First-principles data

Task: estimate the RPBE//rev-vdW-DF2 result for the reaction CH3OH* → CH3* + OH* on Al-terminated γ-TiAl(110) (remark: not checked against measurements).
Answer: ΔE_rxn (species adsorbed separately) -1.06 eV

Task: estimate the HSE06 on r2SCAN geometries result for a Ga atom (bonded to 4 O at 1.85 to 1.88 Å) in amorphous mixed oxide of indium, gallium and zinc in the atomic proportions 1:3:2 (melt-quench model no. 5, without defects) (remark: such values missed their lab check; a learned potential made the glass; the sign means little, as η is near 1).
Answer: gallium-71 quadrupolar coupling C_Q 12.4 MHz

Q: What does scalar-relativistic r2SCAN give for a single gas-phase pair of neutral Ca and Os atoms (lowest-energy state found, separate α and β spatial orbitals)?
A: The ⟨S²⟩ at 2.2 Å is 2.08.

Q: What does transition-state theory on ωB97M(2)//PBE0-D3(BJ) give for the gas-phase reaction Sb(OtBu)3 + NH3 → Sb(NH2)(OtBu)2 + tBuOH (remark: not checked against measurements; the barrier from the reactants' complex may be much higher)?
A: The decadic logarithm of the rate per molecule (s⁻¹) at T = 200 °C with 100 Pa of the co-reactant is -4.8, the decadic logarithm of the rate per molecule (s⁻¹) at T = 300 °C with 100 Pa of the co-reactant is -3.6 and the decadic logarithm of the rate per molecule (s⁻¹) at T = 400 °C with 100 Pa of the co-reactant is -2.7.

Q: What does r2SCAN give for a Ga atom (bonded to 4 O; 3.14 Å from the defect) at an O vacancy holding two H (charge +2; as one H on metal and a hydroxyl; the missing O was bonded to 3 Ga; nearest metals Ga at 1.6 Å, Ga at 2.0 Å, Ga at 2.7 Å, Ga at 3.4 Å and Ga at 3.4 Å) in amorphous gallium zinc oxide with an atomic Ga:Zn ratio of 2:1 (remark: such values missed their lab check; a learned potential made the glass; includes a lasting rearrangement of the glass)?
A: The gallium-71 quadrupolar coupling C_Q is 15.0 MHz and the EFG asymmetry parameter η is 0.61.

Task: estimate the rev-vdW-DF2//r2SCAN+rVV10 result for the reaction O-H* + Hf(MeCp)2Me(OMe) → O-Hf(MeCp)2Me* + MeOH (Hf(MeCp)2Me(OMe) = methoxo(methyl)bis(methylcyclopentadienyl)hafnium) at a full inhibitor layer of butylphosphonic acid (bound by BuPO3H2 + OH* → PC4H10O3* + H2O; 3.3 per nm²), less one molecule per cell, on non-crystalline HfO2 with 6.7 surface OH groups per square nanometer (1.19 nm² supercell) (remark: not checked against measurements; a product has no bond to the surface, and might desorb; one patch of a glass that a learned potential made).
Answer: adsorbed-product state energy with respect to the isolated reactants -0.28 eV and overall energy change of reaction from isolated reactants to isolated products 0.19 eV

Q: What does HSE06 on r2SCAN geometries give for an In atom (bonded to 5 O; 3.97 Å from the defect) at an O vacancy (charge +2; the missing O was bonded to 3 In and 1 Ga; nearest metals Ga at 2.1 Å, In at 2.2 Å, In at 2.6 Å, In at 2.6 Å and Ga at 3.3 Å) in amorphous indium gallium oxide with an atomic In:Ga ratio of 2:1 (remark: such values missed their lab check, which had only other elements; a learned potential made the glass)?
A: The ¹¹⁵In quadrupole coupling C_Q (eQV_zz/h) is 155 MHz.

Task: estimate the B3LYP-D4/C-PCM with 12 explicit outer waters result for aqueous [MnF6]³⁻ (octahedral, quintet).
Answer: Mn–F bond length (avg.) 1.977 Å, number of hydrogen bonds donated to outer-sphere water molecules 0.00 and count of accepted hydrogen bonds from outer-sphere water 10